Calculated properties

Q: What does r²SCAN give for orthorhombic platinum gallium aluminum oxide (PtGaAlO5) [Pnnm]?
A: The density is 6.26 g/cm³, the energy above competing phases is 88 meV/atom and the cohesive energy is 5.12 eV/atom.

Q: What does r²SCAN give for Mn3GeC [Pm-3m]?
A: The density is 6.48 g/cm³, the energy above competing phases is 53 meV/atom, the cohesive energy is 4.33 eV/atom and the states at Fermi level is 0.67 per eV per atom.

Q: What does r²SCAN give for cubic calcium osmium hydride (Ca2OsH6) [Fm-3m]?
A: The density is 4.89 g/cm³, the energy above competing phases is -257 meV/atom and the cohesive energy is 3.63 eV/atom.

Task: estimate the r²SCAN+rVV10 result for monoclinic Mo2SiO7 [P2_1].
Answer: density 4.26 g/cm³, energy above competing phases 85 meV/atom and cohesive energy 6.00 eV/atom

Task: estimate the r²SCAN result for trigonal nickel manganese telluride (Ni2MnTe2) [P-3m1].
Answer: density 7.33 g/cm³, energy above competing phases 227 meV/atom, cohesive energy 3.51 eV/atom and states at Fermi level 0.61 per eV per atom

Q: What does r²SCAN give for monoclinic strontium aluminum tungsten nitride (Sr3AlWN5) [P2_1/c]?
A: The density is 5.46 g/cm³, the energy above competing phases is 43 meV/atom and the cohesive energy is 5.32 eV/atom.

Q: What does r²SCAN+U give for orthorhombic YCoB2O6 [Pbcn]?
A: The density is 4.89 g/cm³.

Q: What does r²SCAN+U give for Tl2NiGeO5 [P1]?
A: The density is 8.00 g/cm³, the energy above competing phases is 61 meV/atom and the states at Fermi level is 0.08 per eV per atom.

Task: estimate the r²SCAN result for Al5N4 [I-4].
Answer: density 3.07 g/cm³, energy above competing phases 308 meV/atom, cohesive energy 5.27 eV/atom and states at Fermi level 0.11 per eV per atom

Task: estimate the r²SCAN+rVV10 result for monoclinic cobalt gallium niobium sulfide (CoGaNbS5) [P2_1/m].
Answer: density 4.17 g/cm³, cohesive energy 4.61 eV/atom and states at Fermi level 0.108 per eV per atom

Task: estimate the r²SCAN result for orthorhombic copper iron chromium oxide (Cu2Fe3CrO8) [P222_1].
Answer: density 5.44 g/cm³, energy above competing phases 30 meV/atom and cohesive energy 4.96 eV/atom

Task: estimate the r²SCAN result for SrW5Si3 [Pmma].
Answer: density 11.29 g/cm³ and states at Fermi level 0.32 per eV per atom

Task: estimate the r²SCAN result for monoclinic barium copper oxide (BaCu4O5) [C2/m].
Answer: density 6.03 g/cm³, cohesive energy 4.37 eV/atom and states at Fermi level 0.045 per eV per atom

Q: What does r²SCAN+rVV10 give for trigonal intermetallic Ag3Sn5Bi2 [P3m1]?
A: The density is 7.51 g/cm³, the energy above competing phases is 29 meV/atom, the cohesive energy is 3.16 eV/atom and the states at Fermi level is 0.13 per eV per atom.

Task: estimate the r²SCAN+D4 result for rhombohedral silver bismuth selenide (Ag2Bi4Se7) [R-3m].
Answer: density 7.67 g/cm³ and states at Fermi level 0.054 per eV per atom

Task: estimate the r²SCAN+rVV10 result for trigonal HoCCl6 [P-31m].
Answer: density 2.85 g/cm³ and energy above competing phases 25 meV/atom

Q: What does r²SCAN+rVV10 give for triclinic aluminum tantalum tungsten oxide (AlTaWO7) [P1]?
A: The density is 7.80 g/cm³, the energy above competing phases is 50 meV/atom and the cohesive energy is 6.88 eV/atom.

Task: estimate the r²SCAN result for orthorhombic rhenium technetium osmium germanide (Re2Tc5Os2Ge) [Amm2].
Answer: density 15.36 g/cm³, cohesive energy 6.71 eV/atom and states at Fermi level 0.67 per eV per atom

When MgTiO3 (hexagonal, R-3) is measured, the density is 3.91 g/cm³.
Q: What does r²SCAN give for LiNbO3-type MgTiO3 [R3c]?
A: The density is 3.92 g/cm³, the energy above competing phases is 21 meV/atom and the cohesive energy is 6.20 eV/atom.

Q: What does r²SCAN+rVV10 give for tetragonal cesium sodium manganese phosphide (CsNaMn2P2) [P4/nmm]?
A: The density is 4.05 g/cm³, the energy above competing phases is 6 meV/atom and the cohesive energy is 3.34 eV/atom.

Task: estimate the r²SCAN+rVV10 result for monoclinic La4CuP4O [P2/m].
Answer: density 5.40 g/cm³, energy above competing phases 151 meV/atom, cohesive energy 5.56 eV/atom and states at Fermi level 0.16 per eV per atom

Q: What does r²SCAN+rVV10 give for AlGeSe [P63mc]?
A: The density is 4.09 g/cm³, the energy above competing phases is 12 meV/atom and the cohesive energy is 4.08 eV/atom.

Task: estimate the r²SCAN result for tetragonal intermetallic TaSn [I4_1/amd].
Answer: density 12.69 g/cm³, energy above competing phases 324 meV/atom, cohesive energy 5.34 eV/atom and states at Fermi level 0.68 per eV per atom

Task: estimate the r²SCAN+rVV10 result for monoclinic zinc beryllium sulfide (ZnBe2S3) [Cc].
Answer: density 3.13 g/cm³, energy above competing phases 14 meV/atom and cohesive energy 4.25 eV/atom